First-principles data

Q: What does PBE give for the (010) facet of PtNiSi₂ (#26) (11.6 Å film)?
A: The electronic density of states near the Fermi level (within about 0.2 eV) is 0.490 states/eV per atom.

Q: What does LDA give for a (001) film of PtAs₂ (about 11 Å thick, with Sb for the outermost As)?
A: The electronic density of states near the Fermi level (within about 0.2 eV) is 0.448 states/eV per atom.

Q: What does optB88-vdW give for Ni₂AlAs (#26)?
A: The electronic density of states near the Fermi level (within about 0.2 eV) is 0.386 states/eV per atom.

Task: estimate the PBE result for the (111) facet of fcc Co (12.0 Å film).
Answer: electronic density of states near the Fermi level (within about 0.2 eV) 0.913 states/eV per atom, spin polarization ratio near the Fermi energy -67.05 % and largest single-site spin moment (m_max) 1.762 μ_B

Task: estimate the PBEsol result for the (110) facet of body-centered cubic Nb (11.7 Å film).
Answer: electronic density of states near the Fermi level (within about 0.2 eV) 1.437 states/eV per atom

Q: What does PBEsol give for a (110) film of IrAl (about 11 Å thick, with Pt for the outermost Al)?
A: The electronic density of states near the Fermi level (within about 0.2 eV) is 0.554 states/eV per atom.

Task: estimate the r2SCAN result for a (001) film of NbC (about 9 Å thick).
Answer: electronic density of states near the Fermi level (within about 0.2 eV) 0.386 states/eV per atom

Task: estimate the vdW-DF-C09 result for the (100) facet of CaAg (#63) (6.1 Å film).
Answer: electronic density of states near the Fermi level (within about 0.2 eV) 0.585 states/eV per atom

Task: estimate the WC result for the (001) surface of Al (Fm-3m) (8.0 Å film) (remark: doubtful).
Answer: electronic density of states near the Fermi level (within about 0.2 eV) 0.476 states/eV per atom

Q: What does PBEsol give for Fe2AsI (P-6m2)?
A: The electronic density of states near the Fermi level (within about 0.2 eV) is 1.071 states/eV per atom, the mean Fermi speed is 2.372 10⁵ m/s, the spin polarization ratio near the Fermi energy is -45.06 %, the largest single-site spin moment (m_max) is 2.044 μ_B, the Voigt–Reuss–Hill shear modulus is 17.35 GPa and the polycrystalline Young's modulus (Hill) is 46.88 GPa.

Task: estimate the WC result for L12 TiZn₃ (#221).
Answer: electronic density of states near the Fermi level (within about 0.2 eV) 0.777 states/eV per atom and mean Fermi speed 3.577 10⁵ m/s

Task: estimate the PBEsol result for W₂CoB₂ (#71).
Answer: electronic density of states near the Fermi level (within about 0.2 eV) 0.476 states/eV per atom

Task: estimate the PBEsol result for the (001) facet of ordered NiGe₀.₅Si₀.₅ (#4) (13.8 Å film).
Answer: electronic density of states near the Fermi level (within about 0.2 eV) 0.436 states/eV per atom

Q: What does PBEsol give for NaCl-type ScC?
A: The electronic density of states near the Fermi level (within about 0.2 eV) is 0.686 states/eV per atom and the mean Fermi speed is 5.790 10⁵ m/s.

Q: What does r2SCAN give for NbSiC₂ (#156)?
A: The electronic density of states near the Fermi level (within about 0.2 eV) is 0.215 states/eV per atom.

Q: What does PBEsol give for the (010) facet of TiVSi₄ (#38) (3.5 Å film)?
A: The electronic density of states near the Fermi level (within about 0.2 eV) is 1.221 states/eV per atom.

Q: What does PBE give for the (112̄0) facet of TiNbC₂ (#166) (4.6 Å film)?
A: The electronic density of states near the Fermi level (within about 0.2 eV) is 0.535 states/eV per atom.

Task: estimate the PBE result for the (110) facet of CsCl-type CoAl (6.0 Å film).
Answer: electronic density of states near the Fermi level (within about 0.2 eV) 0.854 states/eV per atom

Task: estimate the r2SCAN+D3(BJ) result for a sheet of VS₂ (#164) (2 layers).
Answer: electronic density of states near the Fermi level (within about 0.2 eV) 0.738 states/eV per atom

Q: What does r2SCAN give for the (100) facet of Co₂Si (#62) (4.8 Å film)?
A: The electronic density of states near the Fermi level (within about 0.2 eV) is 0.704 states/eV per atom, the spin polarization ratio near the Fermi energy is -54.58 % and the largest single-site spin moment (m_max) is 1.826 μ_B.

Task: estimate the LDA result for PdNiSi₂ (#11).
Answer: electronic density of states near the Fermi level (within about 0.2 eV) 0.326 states/eV per atom

Task: estimate the r2SCAN result for the (100) facet of NiZnAl₄ (#97) (15.1 Å film).
Answer: electronic density of states near the Fermi level (within about 0.2 eV) 0.341 states/eV per atom

Q: What does PBEsol give for Mn2AuAl (Pmmm)?
A: The electronic density of states near the Fermi level (within about 0.2 eV) is 0.812 states/eV per atom, the mean Fermi speed is 3.056 10⁵ m/s, the spin polarization ratio near the Fermi energy is -46.28 % and the largest single-site spin moment (m_max) is 2.922 μ_B.

Q: What does PBE+D3+U give for a sheet of CuSn₃O₄ (#25) (3 layers)?
A: The electronic density of states near the Fermi level (within about 0.2 eV) is 0.219 states/eV per atom.